Calculations on rhombohedral Sn6AgCo (space group R-3) with LDA yield a volume of 23 Å³/atom. Calculations on tetragonal Ni8IrCoNb2 (space group P-4m2) (uniaxial strain ∥ [100]: +1.6%) with r²SCAN yield a net moment of 0.3 μB/atom.